crystal	symmetry	system	method	r$_{min}$(Mo–Al), charge state q = +2 [angstrom]	r$_{min}$(Mo–Al), charge state q = +1 [angstrom]	r$_{min}$(Mo–Al), charge state q = 0 [angstrom]
Al2SbAs	P-4m2	interstitial Mo, an ordered alloy	HSE06	2.71	2.66	2.63